Crystal; Space group; System; Functional; Result
Hf2MoTi2N5; Imm2; on the lattice of Hf2ZrTi2N5; PBEsol; DOS within ~0.2 eV of E_F 0.554 states/eV per atom
AlBAs2; P-3m1; -; LDA; DOS within ~0.2 eV of E_F 0.344 states/eV per atom
Au3In; P-3m1; -; LDA; DOS within ~0.2 eV of E_F 0.348 states/eV per atom
ZnBiF6; R-3; +2.4% uniaxial strain along [0001]; PBEsol; "DOS within ~0.2 eV of E_F 0.247 states/eV per atom; strain energy E_s 1.277 meV/atom; axial stress under uniaxial loading (tensile positive) 0.879 GPa"
PbRuO3Se; Amm2; -; PBE; "DOS within ~0.2 eV of E_F 0.566 states/eV per atom; spin polarization around the Fermi energy 25.07 %; maximum local spin moment 0.611 Bohr magnetons"
NiCu2Al; P2/m; -; revTPSS; "DOS within ~0.2 eV of E_F 0.439 states/eV per atom; Fermi velocity averaged over the Fermi surface 5.469 10⁵ m/s"
hexagonal close-packed Mn; -; at 6 GPa; WC; DOS within ~0.2 eV of E_F 1.325 states/eV per atom
LiDyPd4; F-43m; -; PBEsol; "DOS within ~0.2 eV of E_F 3.252 states/eV per atom; spin polarization around the Fermi energy -81.70 %; maximum local spin moment 4.657 Bohr magnetons"